Simulation summary

PBEsol run on CdZnTe2 [P3m1] (remark: doubtful) finished: relative permittivity ε_r (electronic contribution, averaged over directions) = 9.002, directionally averaged long-wavelength refractive index = 3.000